According to r2SCAN, NaTlMgF₆ in #102 has an electron effective mass m* of 0.75 mₑ.
At the r2SCAN+rVV10 level, Rb₂SnTeS₂ in #12 shows an electron effective mass m* of 0.65 mₑ.
According to r2SCAN+rVV10, TcIBr₃ in #9 has an electron effective mass m* of 5.90 mₑ.
At the r2SCAN+U level, Na₄CoRh₃O₈ in #166 shows an electron effective mass m* of 1.90 mₑ.